Computed values

With r2SCAN, we obtain for Cl1 O1 Ti1 (Pmmn) a density of states within about 0.2 eV of the Fermi energy of 0.518 states/eV per atom. With PBEsol, we obtain for As1 Br6 Cs2 Cu1 (P4/mmm) (at 3 GPa) (remark: doubtful) a density of states within about 0.2 eV of the Fermi energy of 0.168 states/eV per atom. With PBEsol, we obtain for Y3ScCu4 (Im-3m) a density of states within about 0.2 eV of the Fermi energy of 0.642 states/eV per atom. With PBEsol, we obtain for Ti2MoNi intermetallic (P4/mmm) a density of states within about 0.2 eV of the Fermi energy of 0.913 states/eV per atom, a ⟨vF⟩ of 2.936 10⁵ m/s, a Drude plasma energy ħω_p averaged over directions of 4.539 eV, a ħω_p,ab of 4.777 eV, a Drude plasma energy ħω_p along the c axis of 4.019 eV and an orientation-averaged ρλ product of 9.092 10⁻¹⁶ Ω m².